compound	case	method	remark	Ti 2p3/2 core-level binding energy relative to EF (calibrated against one experimental peak) [eV]
bare TiSi₂ (001) substrate (C54 phase)	surface Ti atom (bonded to 7 Si, and to F of the adsorbate; 0.1 Å above the adsorbate-free surface's top heavy atom) beside reacted SF4 (split into S (on Si and Ti), 3 × F (on Ti) and F (on Si and Ti)), surface coverage 0.64 nm⁻²	PBEsol ΔSCF on r²SCAN+rVV10 geometries	its lab check passed, but had no case like this; the thin slab distorts; the surface is metastable, as it has a lower form; its calibration, in a metal, may not carry over; other products may be lower	454.45